Simulation summary

At the B3LYP-D4/C-PCM level, the first transition state in the aqueous cleavage of the Ga-O bond of Ga(OH)2(H2O)-OSn(OH)3 (a cluster model of an oxide of In, Ga, Zn or Sn, such as IGZO or ITO) by H2O2 (keeping its O-O bond) (3 further explicit waters, etchant at 1 mol/L, a path on which the metal first binds the new group; at this point: Ga-O forms and H transfer) shows a Ga–O distance to the leaving group of 1.901 Å, a magnitude of the imaginary vibrational frequency of 70 cm^-1, a length of the partially formed Ga-O bond of 2.393 Å and an angle between the incoming and leaving groups at the reaction center of 78 °. According to rev-vdW-DF2, atomic H adsorbed on Ru(0001) precovered with 2.5 (EtCp) per nm² (1.59 nm² cell) (remark: this method missed its lab check on clean surfaces) has a formation energy with H2(g) as the reference state of -0.54 eV. At the ωB97X-D3(BJ) level, the gas-phase oxidative addition of SiH2Cl2 to Pt(CH3)2 to form Pt(SiH2Cl)(CH3)2Cl shows a Hirshfeld atomic charge on platinum in reactant 1 of 0.17 e, a length of the silicon–chlorine bond that reacts in the second reactant of 2.04 Å, a Si-Cl Mayer BO (reacting bond, reactant 2) of 1.18 and a net atomic charge of Si in the second reactant from Hirshfeld analysis of 0.35 e. At the RPBE//rev-vdW-DF2 level, the elementary step Ti(CH3)Cl3* + AlCl2* → Ti(CH3)Cl2* + AlCl3* on the Al-terminated (110) surface of γ-TiAl (remark: this method puts whole depositions too far uphill; may include the slab's own magnetism) shows a ΔrE for separately adsorbed species of 0.19 eV.